First-principles data

Crystal & Case & Theory & Remark & Binding energy (positive if they attract) (Ca_Hf(0) + W_Hf(+2) → Ca_Hf–W_Hf(+2)) [eV] \\
\hline
m-hafnium(IV) oxide & W-Ca pair (W_Hf–Ca_Hf) & HSE06 & the host may rearrange around Ca_Hf–W_Hf(+2); the host may rearrange around Ca_Hf(0) & 0.27 \\